Compound, Case, Method, R_Rh–O (reacting bond in reactant 1) [Å], MBO of the reacting Rh–O bond in reactant 1, Hirshfeld atomic charge on rhodium in reactant 1 [e], Length of the hydrogen–nitrogen bond that reacts in the second reactant [Å], Mayer bond order (MBO) of the reactive H–N bond in the second reactant
the gas-phase protolysis Rh(acac)(cod) + HN(CH3)2 → Rh(N(CH3)2)(cod) + Hacac, "Hacac: acetylacetone (enol), acac: acetylacetonate, cod: 1,5-cyclooctadiene", ωB97X-D3(BJ), 2.05, 0.70, 0.34, 1.01, 0.98